Simulation summary

An In atom (neighbours O at 2.08, 2.15, 2.21, 2.21 and 2.26 Å; nearest metal Zn at 3.33 Å; 5.16 Å from the defect) at an O vacancy (charge +1; the missing O was bonded to 2 In, 1 Ga and 1 Zn; nearest metals Ga at 2.0 Å, Zn at 2.5 Å, In at 2.7 Å, In at 3.1 Å and In at 3.6 Å) in a-InGaZnO (In:Ga:Zn = 3:2:1) was studied in r²SCAN (remark: not checked against measurements; a learned potential made the glass; it may ionize in a larger cell; this method's Ga and In couplings were 30 to 70% too small in two measured radicals; the isotropic part lacks core polarization; this form is never the stable one in HSE06), where its isotropic ¹¹⁵In hyperfine coupling equals 340 MHz, its principal ¹¹⁵In hyperfine value (smallest in size) equals 335 MHz, its principal ¹¹⁵In hyperfine value (middle in size) equals 336 MHz and its principal ¹¹⁵In hyperfine value (largest in size) equals 350 MHz. Within PBEsol on rescaled r2SCAN geometries, a free-standing 1.86 nm thick (111) film of Cu (Fm-3m) (9 atomic layers, 300 K, current along [1-21]) (remark: not checked against measurements) is found to have a ballistic conductance per width (Fermi level shifted by -0.2 eV) of 26.2 G₀/nm, a ballistic conductance per width (Fermi level shifted by -0.1 eV) of 26.3 G₀/nm, a ballistic conductance per width (Fermi level shifted by +0.1 eV) of 26.8 G₀/nm and a ballistic conductance per width (Fermi level shifted by +0.2 eV) of 27.1 G₀/nm. Within RPBE//rev-vdW-DF2, an adlayer of CH3 on Si-terminated Mo5Si3(110) (1.01 nm² cell) (remark: not checked against measurements; the surface itself rearranges; at best metastable in rev-vdW-DF2; a forced packing, past saturation) is found to have a mean adsorption energy per adsorbate (negative if bound) (13.9 per nm²) of -0.46 eV. ZrF4 adsorbed on Si-terminated ZrSi2(021) (axes c < a < b) was studied in rev-vdW-DF2 (remark: this method missed its lab check on binding energies), where its harmonic free energy of adsorption at 10 Pa (200 °C) equals 0.15 eV, its harmonic free energy of adsorption at 10 Pa (300 °C) equals 0.42 eV and its harmonic free energy of adsorption at 10 Pa (400 °C) equals 0.68 eV. gaseous FeBr(CO)4⁻ (singlet, anion of: bromotetracarbonyliron) was studied in ωB97X-D3(BJ), where its Fe-Br distance equals 2.492 Å, its shortest Fe-C distance (center to ligand) equals 1.747 Å, its longest Fe-C distance (center to ligand) equals 1.795 Å, its smallest Br-Fe-C angle equals 87 degrees, its largest Br-Fe-C angle equals 180 degrees and its smallest C-Fe-C angle equals 93 degrees. Within r2SCAN-D4/SMD//B3LYP-D4, the Si–Si cleavage step in silicon wet etching by aqueous HF/acetic acid (cluster model SiH(SiH<sub>3</sub>)<sub>2</sub>-SiH<sub>3</sub>) (3 additional explicit water molecules, 1 M preassociated etchant, associative pathway) (remark: this method missed its lab check; the change with temperature is unreliable) is found to have a log10 of the Eyring rate per bond in s⁻¹ (80 °C, 1 mol/L of preassociated etchant) of -6.9. A Ga atom (bonded to 4 O; 3.91 Å from the defect) at interstitial H (charge +1; as a hydroxyl; nearest metals Ga at 2.4 Å, Ga at 2.5 Å, Ga at 2.6 Å, Ga at 2.7 Å and Ga at 3.2 Å) in a-Ga<sub>2</sub>O<sub>3</sub> was studied in r²SCAN (remark: such values missed their lab check; a learned potential made the glass), where its quadrupole coupling C_Q of ⁷¹Ga equals 32.5 MHz and its field-gradient asymmetry η equals 0.17. Within HSE06 on r2SCAN geometries, a Ga atom (neighbours O at 1.84, 1.86, 1.88 and 1.91 Å; nearest metal Ga at 3.17 Å; 4.32 Å from the defect) at an O vacancy (charge +1; the missing O was bonded to 2 In and 1 Ga; nearest metals In at 1.9 Å, In at 2.0 Å, Ga at 2.3 Å, Ga at 3.6 Å and Ga at 3.6 Å) in amorphous InGaO_x (In/Ga = 1/1) (remark: not checked against measurements; a learned potential made the glass; this method's Ga and In couplings were 30 to 70% too small in two measured radicals; the isotropic part lacks core polarization; this form is never the stable one in HSE06) is found to have an isotropic ⁶⁹Ga hyperfine coupling of 102 MHz, a principal ⁶⁹Ga hyperfine value (smallest in size) of 98.0 MHz, a principal ⁶⁹Ga hyperfine value (middle in size) of 98.0 MHz and a principal ⁶⁹Ga hyperfine value (largest in size) of 109 MHz.